Computed values

When NiTi2O5 [C2/c] is calculated with r²SCAN, the lowest zone-centre optical mode frequency is 140 1/cm.
When Gd$_2$CuTiO$_6$ [P2$_1$/m, No. 11] is calculated with r²SCAN, the lowest zone-centre optical mode frequency is 75 1/cm.
When CaBiFeTiO6 [R3] is calculated with r2SCAN+U, the lowest zone-centre optical mode frequency is 109 1/cm.
We ran r2SCAN+rVV10 on InSbSe$_3$ [Pnma, No. 62] and found that its lowest zone-centre optical mode frequency is 20 1/cm, its maximum phonon frequency ω$_{max}$ at Γ (with NAC) is 223 1/cm and its mean polar phonon frequency is 64 1/cm.
We ran r2SCAN+U on Mg$_3$NiO$_4$ [Pm$\bar{3}$m, No. 221] and found that its lowest zone-centre optical mode frequency is 226 1/cm.
We ran r2SCAN+U on MnV$_2$O$_6$ [P4$_2$/mnm, No. 136] and found that its lowest zone-centre optical mode frequency is 93 1/cm.
When Rb$_5$CuAs$_2$ [P6$_3$/mmc, No. 194] is calculated with r2SCAN+rVV10, the lowest zone-centre optical mode frequency is -6 1/cm and the maximum phonon frequency ω$_{max}$ at Γ (with NAC) is 279 1/cm.
When Bi2O2Te [I4/mmm] is calculated with r²SCAN, the lowest zone-centre optical mode frequency is 19 1/cm and the highest zone-centre vibrational wavenumber excluding the longitudinal-optical (LO) shift is 392 1/cm.